r²SCAN gives Rb8Ta6O19 (R-3) a net magnetic moment μ of 0.0 μB/atom. r²SCAN+rVV10 predicts that Pt4SeS3 (P-4m2) has a net magnetic moment μ of 0.0 μB/atom. r²SCAN+rVV10 predicts that HfAsSe (Immm) has a net magnetic moment μ of 0.0 μB/atom. r²SCAN gives Y4GeN3 (P6_3/mmc) a net magnetic moment μ of 0.0 μB/atom. r²SCAN+rVV10 predicts that ilmenite-type magnesium metastannate has a net magnetic moment μ of 0.0 μB/atom. r²SCAN predicts that Hf2Ni3Al5 (Cmc2_1) has a net magnetic moment μ of 0.0 μB/atom. r²SCANh gives cobalt metaborate (C2/c) (remark: the magnetic order is undecided) a net magnetic moment μ of 0.4 μB/atom. r²SCAN predicts that Y6CoTe2 (Amm2) has a net magnetic moment μ of 0.0 μB/atom. r²SCAN+rVV10 predicts that NiAs-type rhodium monotelluride has a net magnetic moment μ of 0.0 μB/atom. r²SCAN+rVV10 predicts that PdAg7 (Fm-3m) has a net magnetic moment μ of 0.0 μB/atom. r²SCANh gives Y6BiS3 (P2_1/m) (remark: the magnetic order is undecided) a net magnetic moment μ of 0.1 μB/atom. HSE06 gives Sr23SnNb4O32 (Cm) (remark: the magnetic order is undecided) a net magnetic moment μ of 0.0 μB/atom. r²SCAN predicts that Tb5NiPb3 (P6_3/mcm) (remark: 4f moments left out) has a net magnetic moment μ of 0.0 μB/atom. r²SCAN predicts that Y2FeC4 (Ibam) has a net magnetic moment μ of 0.0 μB/atom. r²SCAN gives Hf4N3 (C2/m) a net magnetic moment μ of 0.0 μB/atom. r²SCAN+rVV10 gives AgHg8Zn3Se12 (P1) a net magnetic moment μ of 0.0 μB/atom. r²SCAN+rVV10 predicts that silver cyanate (P2_1/m) has a net magnetic moment μ of 0.0 μB/atom. r²SCAN gives CoIr8 (I4/mmm) a net magnetic moment μ of 0.0 μB/atom. r²SCAN gives SrCuZn(PO4)2 (P-1) (remark: the magnetic order is undecided) a net magnetic moment μ of 0.0 μB/atom. r²SCAN predicts that inverse perovskite Pr3SnN (remark: 4f moments left out) has a net magnetic moment μ of 0.0 μB/atom. r²SCAN gives Tm3Ru2Ga9 (Immm) (remark: 4f moments left out) a net magnetic moment μ of 0.0 μB/atom. r²SCAN+U gives CaCu3O4 (Pm-3n) a net magnetic moment μ of 0.0 μB/atom. r²SCAN+rVV10 predicts that Pb3TiO6 (C2/m) has a net magnetic moment μ of 0.0 μB/atom. PBEsol predicts that Hf2AlN MAX phase (P63/mmc) has a net magnetic moment μ of 0.0 μB/atom.